1. single gas-phase pair of neutral F and As atoms, lowest electronic state found: scalar-relativistic r2SCAN energy spacing of the two most stable electronic configurations identified at an interatomic distance of 0.15 Å 0.50 eV, energy spacing of the two most stable electronic configurations identified at an interatomic distance of 0.2 Å 0.89 eV, energy spacing of the two most stable electronic configurations identified at an interatomic distance of 0.25 Å 0.95 eV, energy spacing of the two most stable electronic configurations identified at an interatomic distance of 0.45 Å 0.41 eV, energy spacing of the two most stable electronic configurations identified at an interatomic distance of 0.5 Å 0.30 eV, energy spacing of the two most stable electronic configurations identified at an interatomic distance of 0.6 Å 0.92 eV
2. single gas-phase pair of neutral N and Se atoms, lowest electronic state found: scalar-relativistic r2SCAN energy spacing of the two most stable electronic configurations identified at an interatomic distance of 0.5 Å 0.62 eV, energy spacing of the two most stable electronic configurations identified at an interatomic distance of 0.6 Å 0.38 eV, energy spacing of the two most stable electronic configurations identified at an interatomic distance of 0.8 Å 0.84 eV
3. single gas-phase pair of neutral F and Os atoms, lowest electronic state found: scalar-relativistic r2SCAN energy spacing of the two most stable electronic configurations identified at an interatomic distance of 1.6 Å 0.72 eV
4. single gas-phase pair of neutral Mg and Nb atoms, lowest electronic state found: scalar-relativistic r2SCAN energy spacing of the two most stable electronic configurations identified at an interatomic distance of 0.2 Å 0.94 eV, energy spacing of the two most stable electronic configurations identified at an interatomic distance of 0.4 Å 0.62 eV, energy spacing of the two most stable electronic configurations identified at an interatomic distance of 0.45 Å 0.27 eV, energy spacing of the two most stable electronic configurations identified at an interatomic distance of 0.6 Å 0.28 eV, energy spacing of the two most stable electronic configurations identified at an interatomic distance of 0.7 Å 0.66 eV, energy spacing of the two most stable electronic configurations identified at an interatomic distance of 0.8 Å 0.42 eV
5. single gas-phase pair of neutral Ge and Ir atoms, lowest electronic state found: scalar-relativistic r2SCAN energy spacing of the two most stable electronic configurations identified at an interatomic distance of 2 Å 0.53 eV
6. single gas-phase pair of neutral Ru and In atoms, lowest electronic state found: scalar-relativistic r2SCAN energy spacing of the two most stable electronic configurations identified at an interatomic distance of 0.35 Å 0.49 eV, energy spacing of the two most stable electronic configurations identified at an interatomic distance of 0.4 Å 0.47 eV, energy spacing of the two most stable electronic configurations identified at an interatomic distance of 0.45 Å 0.10 eV, energy spacing of the two most stable electronic configurations identified at an interatomic distance of 0.5 Å 0.11 eV, energy spacing of the two most stable electronic configurations identified at an interatomic distance of 1.1 Å 0.87 eV, energy spacing of the two most stable electronic configurations identified at an interatomic distance of 1.2 Å 0.82 eV
7. single gas-phase pair of neutral Y and Cd atoms, lowest electronic state found: scalar-relativistic r2SCAN energy spacing of the two most stable electronic configurations identified at an interatomic distance of 1.3 Å 0.43 eV, energy spacing of the two most stable electronic configurations identified at an interatomic distance of 1.4 Å 0.24 eV, energy spacing of the two most stable electronic configurations identified at an interatomic distance of 1.5 Å 0.08 eV, energy spacing of the two most stable electronic configurations identified at an interatomic distance of 1.6 Å 0.13 eV, energy spacing of the two most stable electronic configurations identified at an interatomic distance of 1.8 Å 0.49 eV, energy spacing of the two most stable electronic configurations identified at an interatomic distance of 2 Å 0.63 eV
8. single gas-phase pair of neutral Ti and Hf atoms, lowest electronic state found: scalar-relativistic r2SCAN energy spacing of the two most stable electronic configurations identified at an interatomic distance of 0.8 Å 0.35 eV, energy spacing of the two most stable electronic configurations identified at an interatomic distance of 0.9 Å 0.96 eV, energy spacing of the two most stable electronic configurations identified at an interatomic distance of 1 Å 0.99 eV, energy spacing of the two most stable electronic configurations identified at an interatomic distance of 1.1 Å 0.27 eV, energy spacing of the two most stable electronic configurations identified at an interatomic distance of 1.3 Å 0.48 eV, energy spacing of the two most stable electronic configurations identified at an interatomic distance of 1.4 Å 0.47 eV
9. single gas-phase pair of neutral Ga and Ru atoms, lowest electronic state found: scalar-relativistic r2SCAN energy spacing of the two most stable electronic configurations identified at an interatomic distance of 0.45 Å 0.41 eV, energy spacing of the two most stable electronic configurations identified at an interatomic distance of 1.4 Å 0.25 eV, energy spacing of the two most stable electronic configurations identified at an interatomic distance of 1.5 Å 0.40 eV, energy spacing of the two most stable electronic configurations identified at an interatomic distance of 1.6 Å 0.47 eV, energy spacing of the two most stable electronic configurations identified at an interatomic distance of 1.8 Å 0.29 eV, energy spacing of the two most stable electronic configurations identified at an interatomic distance of 2 Å 0.08 eV
10. single gas-phase pair of neutral Mg and Sr atoms, lowest electronic state found: scalar-relativistic r2SCAN energy spacing of the two most stable electronic configurations identified at an interatomic distance of 1.6 Å 0.84 eV, energy spacing of the two most stable electronic configurations identified at an interatomic distance of 1.8 Å 0.70 eV, energy spacing of the two most stable electronic configurations identified at an interatomic distance of 2 Å 0.45 eV, energy spacing of the two most stable electronic configurations identified at an interatomic distance of 2.2 Å 0.14 eV, energy spacing of the two most stable electronic configurations identified at an interatomic distance of 2.4 Å 0.18 eV, energy spacing of the two most stable electronic configurations identified at an interatomic distance of 2.6 Å 0.42 eV
11. single gas-phase pair of neutral Zr and Cs atoms, lowest electronic state found: scalar-relativistic r2SCAN energy spacing of the two most stable electronic configurations identified at an interatomic distance of 0.45 Å 0.05 eV, energy spacing of the two most stable electronic configurations identified at an interatomic distance of 0.5 Å 0.89 eV, energy spacing of the two most stable electronic configurations identified at an interatomic distance of 0.6 Å 0.74 eV, energy spacing of the two most stable electronic configurations identified at an interatomic distance of 0.7 Å 0.62 eV, energy spacing of the two most stable electronic configurations identified at an interatomic distance of 0.8 Å 0.73 eV, energy spacing of the two most stable electronic configurations identified at an interatomic distance of 1.1 Å 0.92 eV
12. single gas-phase pair of neutral Sr and Cd atoms, lowest electronic state found: scalar-relativistic r2SCAN energy spacing of the two most stable electronic configurations identified at an interatomic distance of 2 Å 0.11 eV, energy spacing of the two most stable electronic configurations identified at an interatomic distance of 2.2 Å 0.38 eV, energy spacing of the two most stable electronic configurations identified at an interatomic distance of 2.4 Å 0.34 eV, energy spacing of the two most stable electronic configurations identified at an interatomic distance of 2.6 Å 0.09 eV, energy spacing of the two most stable electronic configurations identified at an interatomic distance of 2.8 Å 0.15 eV, energy spacing of the two most stable electronic configurations identified at an interatomic distance of 3 Å 0.38 eV
13. single gas-phase pair of neutral Ta and Re atoms, lowest electronic state found: scalar-relativistic r2SCAN energy spacing of the two most stable electronic configurations identified at an interatomic distance of 0.45 Å 0.13 eV, energy spacing of the two most stable electronic configurations identified at an interatomic distance of 0.5 Å 0.27 eV, energy spacing of the two most stable electronic configurations identified at an interatomic distance of 0.6 Å 0.14 eV, energy spacing of the two most stable electronic configurations identified at an interatomic distance of 0.7 Å 0.06 eV, energy spacing of the two most stable electronic configurations identified at an interatomic distance of 0.8 Å 0.15 eV, energy spacing of the two most stable electronic configurations identified at an interatomic distance of 0.9 Å 0.19 eV
14. an isolated pair of neutral W and Pt atoms, lowest electronic state found: scalar-relativistic r2SCAN energy spacing of the two most stable electronic configurations identified at an interatomic distance of 1.6 Å 0.41 eV, energy spacing of the two most stable electronic configurations identified at an interatomic distance of 1.8 Å 0.02 eV, energy spacing of the two most stable electronic configurations identified at an interatomic distance of 2 Å 0.32 eV, energy spacing of the two most stable electronic configurations identified at an interatomic distance of 2.2 Å 0.54 eV
15. single gas-phase pair of neutral Cl and Zn atoms, lowest electronic state found: scalar-relativistic r2SCAN energy spacing of the two most stable electronic configurations identified at an interatomic distance of 0.25 Å 0.88 eV, energy spacing of the two most stable electronic configurations identified at an interatomic distance of 0.3 Å 0.94 eV, energy spacing of the two most stable electronic configurations identified at an interatomic distance of 0.35 Å 0.38 eV, energy spacing of the two most stable electronic configurations identified at an interatomic distance of 0.4 Å 0.73 eV, energy spacing of the two most stable electronic configurations identified at an interatomic distance of 0.45 Å 0.35 eV, energy spacing of the two most stable electronic configurations identified at an interatomic distance of 0.6 Å 0.30 eV
16. single gas-phase pair of neutral Si and Sn atoms, lowest electronic state found: scalar-relativistic r2SCAN (remark: the basis may hold a barely bound electron too tightly) energy spacing of the two most stable electronic configurations identified at an interatomic distance of 0.45 Å 0.01 eV
17. single gas-phase pair of neutral Li and Ba atoms, lowest electronic state found: scalar-relativistic r2SCAN energy spacing of the two most stable electronic configurations identified at an interatomic distance of 0.1 Å 0.01 eV, energy spacing of the two most stable electronic configurations identified at an interatomic distance of 0.4 Å 0.51 eV, energy spacing of the two most stable electronic configurations identified at an interatomic distance of 0.45 Å 0.27 eV, energy spacing of the two most stable electronic configurations identified at an interatomic distance of 0.5 Å 0.07 eV, energy spacing of the two most stable electronic configurations identified at an interatomic distance of 0.6 Å 0.49 eV, energy spacing of the two most stable electronic configurations identified at an interatomic distance of 1.2 Å 0.98 eV
18. single gas-phase pair of neutral Mg and As atoms, lowest electronic state found: scalar-relativistic r2SCAN energy spacing of the two most stable electronic configurations identified at an interatomic distance of 2 Å 0.68 eV, energy spacing of the two most stable electronic configurations identified at an interatomic distance of 2.2 Å 0.19 eV, energy spacing of the two most stable electronic configurations identified at an interatomic distance of 2.4 Å 0.18 eV
19. single gas-phase pair of neutral Rb and Bi atoms, lowest electronic state found: scalar-relativistic r2SCAN energy spacing of the two most stable electronic configurations identified at an interatomic distance of 0.35 Å 0.60 eV, energy spacing of the two most stable electronic configurations identified at an interatomic distance of 0.6 Å 0.78 eV, energy spacing of the two most stable electronic configurations identified at an interatomic distance of 0.7 Å 0.45 eV, energy spacing of the two most stable electronic configurations identified at an interatomic distance of 2.2 Å 0.69 eV, energy spacing of the two most stable electronic configurations identified at an interatomic distance of 2.4 Å 0.02 eV, energy spacing of the two most stable electronic configurations identified at an interatomic distance of 2.6 Å 0.54 eV
20. single gas-phase pair of neutral Fe and Rh atoms, lowest electronic state found: scalar-relativistic r2SCAN energy spacing of the two most stable electronic configurations identified at an interatomic distance of 0.35 Å 0.69 eV, energy spacing of the two most stable electronic configurations identified at an interatomic distance of 0.6 Å 0.16 eV, energy spacing of the two most stable electronic configurations identified at an interatomic distance of 0.7 Å 0.42 eV, energy spacing of the two most stable electronic configurations identified at an interatomic distance of 0.8 Å 0.42 eV, energy spacing of the two most stable electronic configurations identified at an interatomic distance of 0.9 Å 0.07 eV, energy spacing of the two most stable electronic configurations identified at an interatomic distance of 1 Å 0.12 eV
21. single gas-phase pair of neutral P and Br atoms, lowest electronic state found: scalar-relativistic r2SCAN energy spacing of the two most stable electronic configurations identified at an interatomic distance of 0.25 Å 0.52 eV, energy spacing of the two most stable electronic configurations identified at an interatomic distance of 0.3 Å 0.10 eV, energy spacing of the two most stable electronic configurations identified at an interatomic distance of 0.6 Å 0.04 eV, energy spacing of the two most stable electronic configurations identified at an interatomic distance of 0.7 Å 0.08 eV, energy spacing of the two most stable electronic configurations identified at an interatomic distance of 0.8 Å 0.60 eV
22. single gas-phase pair of neutral Cr and Tl atoms, lowest electronic state found: scalar-relativistic r2SCAN energy spacing of the two most stable electronic configurations identified at an interatomic distance of 0.3 Å 0.05 eV, energy spacing of the two most stable electronic configurations identified at an interatomic distance of 0.6 Å 0.24 eV, energy spacing of the two most stable electronic configurations identified at an interatomic distance of 0.7 Å 0.30 eV, energy spacing of the two most stable electronic configurations identified at an interatomic distance of 0.8 Å 0.46 eV, energy spacing of the two most stable electronic configurations identified at an interatomic distance of 0.9 Å 0.47 eV, energy spacing of the two most stable electronic configurations identified at an interatomic distance of 1 Å 0.21 eV
23. an isolated pair of neutral Br and Ag atoms, lowest electronic state found: scalar-relativistic r2SCAN energy spacing of the two most stable electronic configurations identified at an interatomic distance of 0.35 Å 0.76 eV, energy spacing of the two most stable electronic configurations identified at an interatomic distance of 0.4 Å 0.80 eV, energy spacing of the two most stable electronic configurations identified at an interatomic distance of 0.45 Å 0.44 eV, energy spacing of the two most stable electronic configurations identified at an interatomic distance of 0.5 Å 0.71 eV, energy spacing of the two most stable electronic configurations identified at an interatomic distance of 0.7 Å 0.58 eV
24. single gas-phase pair of neutral Cr and Te atoms, lowest electronic state found: scalar-relativistic r2SCAN energy spacing of the two most stable electronic configurations identified at an interatomic distance of 0.35 Å 0.93 eV, energy spacing of the two most stable electronic configurations identified at an interatomic distance of 0.4 Å 0.74 eV, energy spacing of the two most stable electronic configurations identified at an interatomic distance of 0.45 Å 0.88 eV, energy spacing of the two most stable electronic configurations identified at an interatomic distance of 0.6 Å 0.98 eV, energy spacing of the two most stable electronic configurations identified at an interatomic distance of 0.7 Å 0.10 eV, energy spacing of the two most stable electronic configurations identified at an interatomic distance of 1.1 Å 0.60 eV
25. single gas-phase pair of neutral Ru and Bi atoms, lowest electronic state found: scalar-relativistic r2SCAN energy spacing of the two most stable electronic configurations identified at an interatomic distance of 0.45 Å 0.10 eV, energy spacing of the two most stable electronic configurations identified at an interatomic distance of 0.7 Å 0.62 eV, energy spacing of the two most stable electronic configurations identified at an interatomic distance of 0.9 Å 0.10 eV, energy spacing of the two most stable electronic configurations identified at an interatomic distance of 1.2 Å 0.91 eV, energy spacing of the two most stable electronic configurations identified at an interatomic distance of 1.3 Å 0.06 eV, energy spacing of the two most stable electronic configurations identified at an interatomic distance of 1.4 Å 0.18 eV
26. single gas-phase pair of neutral O and F atoms, lowest electronic state found: scalar-relativistic r2SCAN energy spacing of the two most stable electronic configurations identified at an interatomic distance of 0.4 Å 0.81 eV, energy spacing of the two most stable electronic configurations identified at an interatomic distance of 0.45 Å 0.64 eV, energy spacing of the two most stable electronic configurations identified at an interatomic distance of 0.6 Å 0.81 eV
27. single gas-phase pair of neutral Sc and Ti atoms, lowest electronic state found: scalar-relativistic r2SCAN energy spacing of the two most stable electronic configurations identified at an interatomic distance of 0.3 Å 0.37 eV, energy spacing of the two most stable electronic configurations identified at an interatomic distance of 0.7 Å 0.76 eV, energy spacing of the two most stable electronic configurations identified at an interatomic distance of 0.8 Å 0.25 eV, energy spacing of the two most stable electronic configurations identified at an interatomic distance of 0.9 Å 0.66 eV, energy spacing of the two most stable electronic configurations identified at an interatomic distance of 1 Å 0.24 eV, energy spacing of the two most stable electronic configurations identified at an interatomic distance of 1.1 Å 0.38 eV
28. an isolated pair of neutral Ga and Au atoms, lowest electronic state found: scalar-relativistic r2SCAN energy spacing of the two most stable electronic configurations identified at an interatomic distance of 0.35 Å 0.91 eV, energy spacing of the two most stable electronic configurations identified at an interatomic distance of 0.4 Å 0.85 eV, energy spacing of the two most stable electronic configurations identified at an interatomic distance of 1 Å 1 eV, energy spacing of the two most stable electronic configurations identified at an interatomic distance of 1.1 Å 0.46 eV, energy spacing of the two most stable electronic configurations identified at an interatomic distance of 1.2 Å 0.08 eV, energy spacing of the two most stable electronic configurations identified at an interatomic distance of 1.3 Å 0.48 eV
29. single gas-phase pair of neutral Mo and Cd atoms, lowest electronic state found: scalar-relativistic r2SCAN energy spacing of the two most stable electronic configurations identified at an interatomic distance of 1.1 Å 0.83 eV, energy spacing of the two most stable electronic configurations identified at an interatomic distance of 1.2 Å 0.54 eV, energy spacing of the two most stable electronic configurations identified at an interatomic distance of 1.3 Å 0.03 eV, energy spacing of the two most stable electronic configurations identified at an interatomic distance of 1.4 Å 0.31 eV, energy spacing of the two most stable electronic configurations identified at an interatomic distance of 1.5 Å 0.13 eV, energy spacing of the two most stable electronic configurations identified at an interatomic distance of 1.6 Å 0.55 eV
30. single gas-phase pair of neutral Li and W atoms, lowest electronic state found: scalar-relativistic r2SCAN energy spacing of the two most stable electronic configurations identified at an interatomic distance of 0.125 Å 0.26 eV, energy spacing of the two most stable electronic configurations identified at an interatomic distance of 0.15 Å 0.37 eV, energy spacing of the two most stable electronic configurations identified at an interatomic distance of 0.2 Å 0.56 eV, energy spacing of the two most stable electronic configurations identified at an interatomic distance of 0.25 Å 0.65 eV, energy spacing of the two most stable electronic configurations identified at an interatomic distance of 0.3 Å 0.61 eV, energy spacing of the two most stable electronic configurations identified at an interatomic distance of 0.35 Å 0.28 eV
31. single gas-phase pair of neutral Co and Au atoms, lowest electronic state found: scalar-relativistic r2SCAN energy spacing of the two most stable electronic configurations identified at an interatomic distance of 0.6 Å 0.43 eV, energy spacing of the two most stable electronic configurations identified at an interatomic distance of 0.7 Å 0.22 eV, energy spacing of the two most stable electronic configurations identified at an interatomic distance of 0.8 Å 0.16 eV, energy spacing of the two most stable electronic configurations identified at an interatomic distance of 0.9 Å 0.06 eV, energy spacing of the two most stable electronic configurations identified at an interatomic distance of 1 Å 0.07 eV, energy spacing of the two most stable electronic configurations identified at an interatomic distance of 1.1 Å 0.02 eV
32. single gas-phase pair of neutral Sb and Cs atoms, lowest electronic state found: scalar-relativistic r2SCAN energy spacing of the two most stable electronic configurations identified at an interatomic distance of 0.35 Å 0.66 eV, energy spacing of the two most stable electronic configurations identified at an interatomic distance of 0.4 Å 0.74 eV, energy spacing of the two most stable electronic configurations identified at an interatomic distance of 0.7 Å 0.79 eV, energy spacing of the two most stable electronic configurations identified at an interatomic distance of 0.8 Å 0.51 eV, energy spacing of the two most stable electronic configurations identified at an interatomic distance of 0.9 Å 0.14 eV, energy spacing of the two most stable electronic configurations identified at an interatomic distance of 2.4 Å 0.63 eV